Simulation summary

crystal  case  method  remark  ε(+1/-1) − E$_{VBM}$ (monoclinic HfO$_{2}$) [eV]
N-decorated V_O near the interface between the (001) face of monoclinic HfO$_{2}$ and amorphous SiO$_{2}$  m-HfO$_{2}$ side of interface 2, defect-interface separation 0.8 Å  TASK  one site in one model; the same calculation in HSE06 missed its lab check  1.84